With HSE06 ΔSCF on r2SCAN+rVV10 geometries, we obtain for a C atom (in C9H17HfN2O3; bonded to H, 2 C and Hf) of the adsorbed product of the step O-Hf(C5H5)(NMe2)2* + O3 → O-Hf(NMe2)2(C5H5O3)* (earlier: HfCp(NMe2)3 binds at O-H and loses NMe2 as HNMe2) on (101) face of alpha-cristobalite SiO$_2$ carrying 4.9 hydroxyls per square nanometre as single silanols (coverage 0.61 per nm²) (remark: its lab check passed, but had no case like this; the product may have lower forms) a C 1s core-electron binding energy (CEBE) from the adsorbate-free substrate's vacuum level on a scale anchored to one measured line of 289.09 eV.
With r2SCAN ΔSCF on r2SCAN+rVV10 geometries, we obtain for a C atom (bonded to 3 H and Pt) of intact adsorbed Pt(MeCp)Me3 on clean Mo(110) surface (coverage 0.89 per nm²) (remark: its lab check passed, but had no case like this; partly dissociated, with a bond stretched by over 18%) a C 1s core-level binding energy (CLBE, Fermi-level reference, aligned to one measured peak) of 283.38 eV.
With PBEsol ΔSCF on r2SCAN+rVV10 geometries, we obtain for a C atom (in C4HF6; bonded to H and 2 C, and to Ru of the surface) of reacted hexafluorobutadiene (turned into C4HF6 (with H from the slab, on Ru)) on Ru(0001) with 1 ML of H in fcc sites (coverage 0.99 per nm²) (remark: its lab check passed, but had no case like this; other products may be lower) a C 1s core-level binding energy (CLBE, Fermi-level reference, aligned to one measured peak) of 284.27 eV.
With HSE06 ΔSCF on r2SCAN+rVV10 geometries, we obtain for a C atom (bonded to 3 H and O) of intact adsorbed SiMe3(OMe) on a-HfO$_2$ (6.7 OH/nm²) (coverage 0.84 per nm²) (remark: its lab check passed, but had no case like this; one small patch, and a learned potential made the glass) a C 1s core-electron binding energy (CEBE) from the adsorbate-free substrate's vacuum level on a scale anchored to one measured line of 291.22 eV.
With r2SCAN ΔSCF on r2SCAN+rVV10 geometries, we obtain for a C atom (bonded to 2 H, C and S) of intact adsorbed EtSH on clean α-Al$_2$O$_3$(0001) slab (coverage 0.73 per nm²) (remark: its lab check passed, but had no case like this) a C 1s core-electron binding energy (CEBE) from the adsorbate-free substrate's vacuum level on a scale anchored to one measured line of 291.30 eV.
Calculations on a C atom (in C10H14IrO4; bonded to 3 H and C; one of 4 alike) of the adsorbed product of the step Si-H* + Ir(acac)3 → Si-Ir(acac)2* + Hacac on H/Si(100)-(2×1) (1 ML, one H per dimer atom) (coverage 0.85 per nm²) with HSE06 ΔSCF on r2SCAN+rVV10 geometries (remark: its lab check passed, but had no case like this; the product may have lower forms) yield a C 1s core-electron binding energy (CEBE) from the adsorbate-free substrate's vacuum level on a scale anchored to one measured line of 290.14 eV.
Calculations on a C atom (in C8H24N4Ta; bonded to 3 H and N, and to Ti of the surface) of reacted Ta(NMe2)5 (split into C8H24N4Ta (on Si and Ti) and C2H6N (on Ti)) on bare (001) surface of C54-TiSi$_2$ (coverage 0.64 per nm²) with PBEsol ΔSCF on r2SCAN+rVV10 geometries (remark: its lab check passed, but had no case like this; the thin slab distorts; the surface is metastable, as it has a lower form; other products may be lower) yield a C 1s core-level binding energy (CLBE, Fermi-level reference, aligned to one measured peak) of 285.88 eV.
Calculations on a C atom (bonded to 3 H and C; one of 3 alike) of intact adsorbed dicobalt hexacarbonyl tert-butylacetylene on Ir(111)-(2×2) with 0.25 ML of O in fcc sites (coverage 0.98 per nm²) with PBEsol ΔSCF on r2SCAN+rVV10 geometries (remark: its lab check passed, but had no case like this; at best metastable, as a reacted form is lower) yield a C 1s core-level binding energy (CLBE, Fermi-level reference, aligned to one measured peak) of 283.89 eV.